DFT results

At the r2SCAN level, interstitial H in amorphous InGaZnO4 of low density (4.75 g/cm³) (charge +1, as a hydroxyl whose O is bonded to Zn at 2.21 Å, In at 2.26 Å, In at 2.43 Å, with the next O 2.42 Å from H) (remark: a learned potential made the glass; this method's wavenumbers just missed their lab check) shows a ν_O-H (harmonic) of 3658 cm^-1, a bond length d(O-H) of 0.973 Å and a Bader charge of the hydrogen atom of 0.59 e.